Calculated properties

Ag3Pd/Ag(111) surface (T = 25 °C) by RPBE harmonic vibrations → ν_M–CO (atop) 404 cm^-1
Au3Ni overlayer on Re/Os(0001) (−2% strain, 190 °C) by RPBE harmonic vibrations → ν_M–CO (atop) 445 cm^-1, C–O stretching mode of atop-bound CO 2032 cm^-1
Pt3Sn overlayer on Re/Pd(111) (+2% strain, 50 °C) by RPBE harmonic vibrations → ν_M–CO (atop) 444 cm^-1, C–O stretching mode of atop-bound CO 2052 cm^-1
Pd3Rh/Ir(111) under +1.4% strain at 50 °C by RPBE harmonic vibrations → ν_M–CO (atop) 476 cm^-1, C–O stretching mode of atop-bound CO 2016 cm^-1